At the GGA-PBEsol level, molybdenum at the hafnium position (3-fold site) in Hf5Co2Sb [Fmmm, no. 69] (site fraction 1/20) (remark: doubtful: it relaxed to a cell whose proportions differ from the given one's by over 8%) shows an energy of substitution of 1.13 eV.
At the GGA-PBEsol level, Ti2Ga5(100) surface [P4/mbm, no. 127] (film thickness 9.0 Å) shows an average DOS within approximately ±0.2 eV of the Fermi level of 0.851 states/eV per atom.